DFT-PBE run on orthorhombic CoMgY₂ (space group Pmn2₁) finished: volume = 24.4 Å³/atom